Simulation summary

r²SCAN, from the Fermi surface predicts that InSn2Se4 (R-3m, no. 166) has a ⟨ωp⟩ (r2SCAN) of 3.11 eV.
r²SCAN, from the Fermi surface gives Ge2SbTe4 (R-3m, no. 166) a ⟨ωp⟩ (r2SCAN) of 3.57 eV.
r²SCAN, from the Fermi surface predicts that Cd2Sn2Sb3 (R-3m, no. 166) has a ⟨ωp⟩ (r2SCAN) of 3.67 eV.
r²SCAN, from the Fermi surface predicts that Bi2In2Te5 (P-3m1, no. 164) has a ⟨ωp⟩ (r2SCAN) of 3.29 eV.
r²SCAN, from the Fermi surface gives Te4I (R-3m, no. 166) a ⟨ωp⟩ (r2SCAN) of 6.67 eV.
r²SCAN, from the Fermi surface predicts that CaYTe2 (P-3m1, no. 164) has a ⟨ωp⟩ (r2SCAN) of 3.19 eV.
r²SCAN, from the Fermi surface gives HgTaS2 (P6_3/mmc, no. 194) a ⟨ωp⟩ (r2SCAN) of 3.12 eV.
r²SCAN, from the Fermi surface gives Sn2GeAs2 (R-3m, no. 166) a ⟨ωp⟩ (r2SCAN) of 5.28 eV.
r²SCAN, from the Fermi surface predicts that HfS (P6_3/mmc, no. 194) has a ⟨ωp⟩ (r2SCAN) of 0.99 eV.
r²SCAN, from the Fermi surface gives Bi3Te4 (R-3m, no. 166) a ⟨ωp⟩ (r2SCAN) of 4.25 eV.